r2SCAN+rVV10 gives a surface In atom (bonded to 3 As, and to N of the adsorbate; level with the adsorbate-free surface's top heavy atom) beside the adsorbed product of the step SiH3(NiPr2) → SiH3* + NiPr2* on bare, unpassivated (110) InAs (at a coverage of 0.64/nm²) (remark: the product may have lower forms) a shortest bond length In-As of 2.61 Å, a longest bond length In-As of 2.81 Å and a bond length In-N (to the adsorbate) of 2.07 Å.